Simulation summary

| Formula | Case | Theory | Remark | Shortest W–W bond length [Å] | Upper end of the W–W bond-length range [Å] | Length of the W-Al bond to the adsorbed species [Å] |
|---|---|---|---|---|---|---|
| clean W(110) | surface W atom (bonded to 10 W, and to Al of the adsorbate; level with the adsorbate-free surface's top heavy atom; one of 2 alike) beside reacted AlMe2Cl (split into C2H6Al (on W) and Cl (on W)), coverage = 0.88/nm2 | r2SCAN+rVV10 | other products may be lower | 2.67 | 3.25 | 2.67 |